IrLaAs [I4_1md]; PBEsol; intrinsic resistivity at 300 K 132.2 uOhm cm